First-principles data

tetragonal Pt₁₂ScY₃ in P4/mmm by r²SCAN -> CIE 1976 lightness 81, CIE a* -4, CIE b* -6, C* 7
monoclinic RuSc₃Si₃ in C2/m by r²SCAN -> CIE 1976 lightness 72, CIE a* -1, CIE b* -3, C* 3
orthorhombic GaY₂As in Cmcm by r²SCAN -> CIE 1976 lightness 69, CIE a* 0.00, CIE b* -1, C* 1
tetragonal Ga₂Nb₂Ti in P4/mbm by r²SCAN -> CIE 1976 lightness 74, CIE a* 2, CIE b* -1, C* 2
Ba3Si4 in Immm by r²SCAN -> CIE 1976 lightness 65, CIE a* -2, CIE b* -5, C* 5
cubic PdRuYLa in F-43m by r²SCAN -> CIE 1976 lightness 77, CIE a* 2, CIE b* 4, C* 5
tetragonal Al₂Cu₂Sc in I4/mmm by r²SCAN -> CIE 1976 lightness 70, CIE a* 8, CIE b* 2, C* 8
tetragonal Au₅Cu₃ in P4/mmm by r²SCAN -> CIE 1976 lightness 82, CIE a* 3, CIE b* 11, C* 11